Simulation summary

compound & symmetry & functional & permittivity at 633 nm (ε1) & permittivity at 633 nm (ε2) \\
\hline
Cu2GeTe2S & Imm2 & r2SCAN & 4.1 & 5.4 \\
Pd$_4$AuAl & C2/m & r2SCAN & -8.5 & 16 \\